When CdTe (F-43m) with Cl on 6.25% of the Te sites (9.0×10²⁰ cm⁻³) (periodic array of neutral dopants, at the undoped r2SCAN+rVV10 lattice, no spin-orbit coupling) is calculated with HSE06 on r2SCAN geometries (remark: this method missed its lab check; the mass is rough, as the band is strongly mixed; the sampled k-points may miss some valleys), the electron conductivity effective mass is 0.371 m_0 and the ω$_p$ (unscreened) is 1.83 eV.

We ran r2SCAN meta-GGA on As-doped ZnO (P63mc, 6.25% of Zn sites substituted, 2.6×10²¹ cm⁻³) (periodic array of neutral dopants, undoped r2SCAN lattice, site symmetry m, no SOC) (remark: the same calculation in HSE06 missed its lab check; the mass is rough, as the band is strongly mixed) and found that its electron conductivity effective mass is 0.685 m_0 and its ω$_p$ (unscreened) is 2.31 eV.

We ran TASK on r2SCAN+rVV10 geometries on substitutionally Br-doped HfS$_2$ (P-3m1, 1.04% of S sites, 3.1×10²⁰ cm⁻³) (layered crystal in bulk form, neutral dopant superlattice, r2SCAN+rVV10 cell parameters of the undoped host, SOC excluded) (remark: the same calculation in HSE06 missed its lab check) and found that its electron conductivity effective mass is 0.702 m_0 and its ω$_p$ (unscreened) is 0.781 eV.

When Se-doped 3C-SiC (F-43m) with 3.12% of the C sites substituted (1.5×10²¹ cm⁻³) (periodic neutral impurities, r2SCAN lattice of the undoped host, spin-orbit coupling neglected) is calculated with TASK on r2SCAN geometries (remark: the same calculation in HSE06 missed its lab check; the mass is rough, as the band is strongly mixed), the electron conductivity effective mass is 0.381 m_0 and the ω$_p$ (unscreened) is 3.31 eV.

When MgZnO$_2$ (Pmc21) with 3.12% of the O sites occupied by H (1.3×10²¹ cm⁻³) (ordered alloy, periodic array of neutral dopants, site beside 2 Mg and 2 Zn, at the undoped r2SCAN lattice, site symmetry m, no spin-orbit coupling) is calculated with TASK on r2SCAN geometries (remark: the same calculation in HSE06 missed its lab check; another form is close in energy, and other methods may prefer it; the mass is rough, as the band is strongly mixed), the electron conductivity effective mass is 0.712 m_0 and the ω$_p$ (unscreened) is 1.60 eV.